Computed values

formula  symmetry  theory  remark  energy of mixing from Rb2PdC2 and Rb2PtC2 in the P-3m1 structure [meV/atom]
Rb4PdPtC4  #12  AM05  doubtful: it includes the strain energy of another functional's geometry  0.342